Computed values

SrTh2H6 (01-13) [P-3m1, trigonal] by r2SCAN -> WF 2.59 eV